According to HSE, BaSr₃Ti₄O₁₂ (space group I4mm) has a net spin moment of 0.00 μB per atom.